First-principles data

Li2TaNbO6 (Imm2); DFT (r2SCAN); wavenumber of the lowest-lying optical phonon at the Brillouin zone centre (negative if imaginary): -140.3 1/cm; ⟨ε_∞⟩: 4.266; isotropically averaged refractive index n(λ → ∞): 2.065
tetragonal Sc4RuCo (I422); PET-OMat-S (machine-learned potential); K_0: 86 GPa
tetragonal InSn (P4/mmm), P = 4 GPa; DFT (r2SCAN); V/N: 25 Å³/atom
tetragonal TaTe4 (P4/mcc), -0.8% uniaxial strain parallel to [001]; DFT (r2SCAN); elastic strain energy: 0.619 meV atom⁻¹; σ (uniaxial, tension positive): -0.816 GPa
tetragonal Y2PdAg (P4/mmm), -1% biaxial strain parallel to (110); DFT (LDA); elastic strain energy: 1.853 meV atom⁻¹; mean in-plane stress (negative in compression): -1.372 GPa
TiNBr (R-3m), on the lattice of ZrNBr; rVV10 (remark: without LO-TO splitting); highest optical phonon frequency at Γ: 688 1/cm
SiSSe (Ima2), -1% biaxial strain in the (010) plane; HSE06+BSE; binding energy of the lowest zero-momentum exciton: 1.051 eV; BSE refractive index at 589 nm: 2.245
cubic Nb6RuAu (Pm-3); SevenNet-l3i5 (machine-learned potential); K_0: 194 GPa
cubic ScIrCo4 (F-43m); DFT-PBEsol; wavenumber of the lowest-lying optical phonon at the Brillouin zone centre (negative if imaginary): 112.9 1/cm
cubic NaLuRuH6 (F-43m); PBEsol+DMFT; largest persistent d-electron local moment in the paramagnet: 0.000 μ_B; highest instantaneous on-site magnetic moment of the d electrons: 1.279 μ_B
cubic Ag3VTe4 (P-43m), +1% biaxial strain parallel to (110); DFT (r2SCAN) (remark: without LO-TO splitting); highest optical phonon frequency at Γ: 261 1/cm
inverse perovskite Sc3InN, -2.4% uniaxial strain parallel to [110]; PET-OMat-S (machine-learned potential) (remark: without LO-TO splitting); highest optical phonon frequency at Γ: 493 1/cm